DFT results

Crystal & Space group & Case & Theory & Remark & Result \\
\hline
BiSbSeTe$_2$ & P1 & Vac$_{Se}^{×}$ defect (3-fold site), relative to the pure elements, supercell of 30 atoms & PET-OMat-S+D3(BJ) (machine-learned potential) & - & formation energy E$_f$ 1.83 eV \\
Sn$_2$Ge$_3$SeTe$_4$ & Cm & - & r2SCAN & doubtful: the gap is so narrow that the bands may be inverted & hole effective mass (harmonic mean over directions) 0.119 m_e \\
WMoSe$_2$Te$_2$ & P$\bar{6}$m2 & S$_{Te}$ defect, substitution level 1/8 & PBEsol & doubtful: it includes the strain energy of another functional's geometry & ΔE$_{sub}$ -1.17 eV \\
TaNb3AsP3 & Cm & neutral P-on-Nb antisite (site 1 of 3), 24-atom cell & r2SCAN & - & mean density of states in a window of roughly ±0.4 eV centred on E$_F$ 0.364 states/eV per atom \\